First-principles data

* Mo2Si [I4/mcm], (101) surface: r2SCAN work function 4.28 eV
* Bi2 O6 Zn1 Zr1 [#9]: r2SCAN+rVV10 density 8.16 g/cm³, energy above competing phases 53 meV/atom, cohesive energy 5.08 eV/atom
* Cr2 Ge1 In1 Ti4 [#115]: r2SCAN formation energy -0.24 eV/atom
* ZrO(CO₃) (zirconyl carbonate) [#14]: r2SCAN+rVV10 net magnetic moment 0.00 μB/atom